{"compound": "MoSeTe", "space_group": "P-6m2, No. 187", "method": "LDA", "mean electron mass [electron masses]": 0.73}
{"compound": "tin silicide SnSi2", "space_group": "I4/mmm, No. 139", "method": "GFN1-xTB (tight binding)", "energy relative to the I-4m2 structure [meV/atom]": 38.54}